DFT results

| compound | symmetry | system | theory | result |
|---|---|---|---|---|
| YAuCu4 | F-43m | +4.5% biaxial strain in the (001) plane, other dimensions held | GGA-PBE | ⟨dNN⟩ 2.700 Å; minimum distance from Y to its nearest neighbors 3.012 Å; d_max from Y to its first coordination shell 3.188 Å |
| rhombohedral Li16Ta2N8O | R-3, No. 148 | +1.5% biaxial strain in the (0001) plane, other dimensions held | GGA-PBE | ⟨dNN⟩ 2.027 Å; minimum distance from O to its nearest neighbors 1.952 Å; d_max from O to its first coordination shell 2.074 Å |
| tetragonal ordered W0.5Mo0.5O3 | P4mm, No. 99 | +2% biaxial strain in the (001) plane, other dimensions held | GGA-PBEsol | ⟨dNN⟩ 1.836 Å; minimum distance from O to its nearest neighbors 1.721 Å; d_max from O to its first coordination shell 1.930 Å |
| orthorhombic Cd2InN | Cmcm, No. 63 | - | GGA-PBE | ⟨dNN⟩ 2.467 Å; average nearest-neighbor distance at the 2-coordinate Cd site 2.280 Å |
| TiTaN2 | P4/mmm | +3% biaxial strain in the (001) plane, other dimensions held | GGA-PBEsol | ⟨dNN⟩ 2.144 Å; minimum distance from Ta to its nearest neighbors 2.144 Å; d_max from Ta to its first coordination shell 2.219 Å |
| trigonal InGaNSb | P3m1, No. 156 | +3% biaxial strain in the (0001) plane, other dimensions held | GGA-PBEsol | ⟨dNN⟩ 2.214 Å; minimum distance from Ga to its nearest neighbors 1.943 Å; d_max from Ga to its first coordination shell 1.943 Å |
| tungsten telluride | - | sheet, -1.6% biaxial strain in its plane | GGA-PBEsol | ⟨dNN⟩ 2.724 Å; out-of-plane distance between the outermost atoms 4.206 Å; minimum distance from W to its nearest neighbors 2.694 Å; d_max from W to its first coordination shell 2.791 Å |
| orthorhombic W5GeSi2 | Ima2, No. 46 | +2.4% biaxial strain in the (100) plane, other dimensions held | GGA-PBEsol | ⟨dNN⟩ 2.558 Å; minimum distance from W to its nearest neighbors 2.474 Å; d_max from W to its first coordination shell 3.350 Å |
| tetragonal Pb2ZrHfO6 | I4mm, No. 107 | on the lattice of Pb2ZrTiO6 | GGA-PBEsol | ⟨dNN⟩ 2.100 Å; average nearest-neighbor distance at the 6-coordinate Hf site 2.035 Å |
| GeSc2Te4 | - | sheet | GGA-PBEsol | ⟨dNN⟩ 2.824 Å; out-of-plane distance between the outermost atoms 10.66 Å; lattice constant a 4.023 Å; average nearest-neighbor distance at the 6-coordinate Sc site 2.897 Å |
| rhombohedral Ni3In2 | R-3m, No. 166 | +1.2% shear strain between [11-20] and [1-100] | GGA-PBE | ⟨dNN⟩ 2.601 Å; minimum distance from In to its nearest neighbors 2.635 Å; d_max from In to its first coordination shell 2.729 Å |
| trigonal ZrNb2MoN4 | P-3m1, No. 164 | +2% biaxial strain in the (11-20) plane, other dimensions held | GGA-PBEsol | ⟨dNN⟩ 2.224 Å; minimum distance from Zr to its nearest neighbors 2.348 Å; d_max from Zr to its first coordination shell 2.354 Å |
| monoclinic PtNiRu2 | C2/m, No. 12 | on the lattice of PtNiCu2 | GGA-PBEsol | ⟨dNN⟩ 2.519 Å; average nearest-neighbor distance at the 12-coordinate Ru site 2.579 Å |
| hexagonal Ti4AlN3 | P6_3/mmc, No. 194 | +2.4% uniaxial strain along [11-20], other dimensions held | GGA-PBE | ⟨dNN⟩ 2.189 Å; minimum distance from Al to its nearest neighbors 2.858 Å; d_max from Al to its first coordination shell 3.067 Å |
| orthorhombic Ba3ZrSn2O9 | Pmm2, No. 25 | on the lattice of Ba3ZrTi2O9 | r²SCAN | ⟨dNN⟩ 2.197 Å; average nearest-neighbor distance at the 5-coordinate Sn site 2.031 Å |
| tetragonal PbSi4C3Ge2 | I-4m2, No. 119 | on the lattice of SnSi4C3Ge2 | GGA-PBEsol | ⟨dNN⟩ 2.059 Å; average nearest-neighbor distance at the 4-coordinate Pb site 2.257 Å |
| rhombohedral dichromium trisulfide | R-3, No. 148 | on the lattice of Cr2Se3 | GGA-PBEsol | ⟨dNN⟩ 2.399 Å; average nearest-neighbor distance at the 4-coordinate S site 2.433 Å |
| Ba2TiO4 | I4/mmm | on the lattice of Ba2HfO4 | GGA-PBEsol | ⟨dNN⟩ 2.233 Å; average nearest-neighbor distance at the 6-coordinate Ti site 2.037 Å |
| monoclinic PdAg2Cu3Sn2 | Pm, No. 6 | +4.5% shear strain between [010] and [001] | GGA-PBE | ⟨dNN⟩ 2.745 Å; minimum distance from Pd to its nearest neighbors 2.764 Å; d_max from Pd to its first coordination shell 3.038 Å |
| tetragonal Fe5Pt3Ni2 | P4/mmm, No. 123 | +1.5% uniaxial strain along [100], other dimensions held | GGA-PBEsol | ⟨dNN⟩ 2.556 Å; minimum distance from Ni to its nearest neighbors 2.504 Å; d_max from Ni to its first coordination shell 2.671 Å |
| defect chalcopyrite mercury selenogallate | I-4, No. 82 | +1.5% uniaxial strain along [001], other dimensions held | GGA-PBEsol | ⟨dNN⟩ 2.464 Å; minimum distance from Ga to its nearest neighbors 2.430 Å; d_max from Ga to its first coordination shell 2.436 Å |
| Ti4S4Te3Se | - | sheet, +2.4% biaxial strain in its plane | LDA | ⟨dNN⟩ 2.481 Å; out-of-plane distance between the outermost atoms 3.101 Å; minimum distance from Se to its nearest neighbors 2.547 Å; d_max from Se to its first coordination shell 2.547 Å |
| Ba2PSbSe6 | Fm-3m | on the lattice of Ba2PSbS6 | LDA | ⟨dNN⟩ 2.547 Å; average nearest-neighbor distance at the 2-coordinate Se site 2.414 Å |
| ZnI2O6 | P21 | +1.5% biaxial strain in the (001) plane, other dimensions held | r²SCAN | ⟨dNN⟩ 1.846 Å; minimum distance from O to its nearest neighbors 1.819 Å; d_max from O to its first coordination shell 2.084 Å |